DFT results

Within r2SCAN, a neutral H interstitial in Ta2O5 [Cmcm] (42-atom cell, O-rich) is found to have a formation energy of 0.43 eV.

Within PBEsol, a neutral vacancy on the Nb sublattice in ZrNbCN [P3m1] (36-atom simulation cell, with respect to the elemental phases) is found to have a formation energy of 6.05 eV.

Within HSE06, a neutral Ag-on-Pd antisite in Pd<sub>2</sub>AgZn [P4/mmm] (32-atom simulation cell, with respect to the elemental phases) (remark: doubtful: it includes the strain energy of another functional's geometry) is found to have a formation energy of 0.79 eV.

A neutral vacancy on the O sublattice in ScTiO [P4/nmm] (24-atom simulation cell, with respect to the elemental phases) was studied in HSE06 (remark: doubtful: it includes the strain energy of another functional's geometry), where its formation energy equals 6.12 eV.

Within HSE06, a neutral Ni-on-Cu antisite in PtNiCu2 [I4/mmm] (32-atom cell, from the pure elements) (remark: doubtful: it includes the strain energy of another functional's geometry) is found to have a formation energy of -3.79 eV.

A neutral vacancy on the O sublattice (next to 4 Ga) in ZnGa<sub>5</sub>O<sub>8</sub> [I-4m2] (28-atom simulation cell, with respect to the elemental phases) was studied in LDA (remark: doubtful: it includes the strain energy of another functional's geometry), where its formation energy equals 4.53 eV.

The neutral C interstitial in YGe [C2/c] (Ge-rich limit, 32-atom supercell) was studied in LDA (remark: doubtful: it includes the strain energy of another functional's geometry), where its formation energy equals 1.87 eV.

Within BEEF-vdW, a neutral Ti vacancy (site 2 of 3) in Ti5TaN6 [C2/m] (36-atom cell, from the pure elements) (remark: doubtful: it includes the strain energy of another functional's geometry) is found to have a formation energy of 2.28 eV.

The neutral H interstitial in Ir<sub>3</sub>Ni<sub>7</sub> [C2/m] (Ir-rich limit, 30-atom supercell) was studied in HSE06 (remark: doubtful: it includes the strain energy of another functional's geometry), where its formation energy equals 0.10 eV.

Within HSE06, a neutral vacancy on the Mo sublattice (next to 3 S and 3 Se) in TaMoS<sub>3</sub>Se [P3m1] (36-atom simulation cell, with respect to the elemental phases) (remark: doubtful: it includes the strain energy of another functional's geometry) is found to have a formation energy of 6.52 eV.

Within HSE06, a neutral Al-on-P antisite (site 2 of 6) in Al<sub>2</sub>BP<sub>3</sub> [Cm] (72-atom simulation cell, with respect to the elemental phases) (remark: doubtful: it includes the strain energy of another functional's geometry) is found to have a formation energy of 2.96 eV.

Within WC, a neutral vacancy on the Ca sublattice (site 2 of 2) in SrCa<sub>2</sub>YPd [P4/mmm] (30-atom simulation cell, with respect to the elemental phases) (remark: doubtful: it includes the strain energy of another functional's geometry) is found to have a formation energy of 1.54 eV.